Calculated properties

Within r2SCAN+U, Ba3FeO5 (Pnma) is found to have a B0 of 66 GPa.
Within DFT-r2SCAN, Ba2Pt6SiB (R-3m) is found to have a mean Bader effective charge QB of Ba of 1.33 e, a mean Bader effective charge QB of Pt of -0.63 e, a mean Bader effective charge QB of Si of 0.97 e and a mean Bader effective charge QB of B of 0.12 e.
Within r2SCAN+rVV10, triclinic PtC2N2H8Cl2 (P-1, #2) is found to have a valence-band separation Ev1 − Ev2 of 1.05 eV.
Within DFT-r2SCAN, Rb3PO4 (Pnma) is found to have a nearest-neighbour P–O distance of 1.55 angstrom and a nearest-neighbour Rb–O distance of 2.72 angstrom.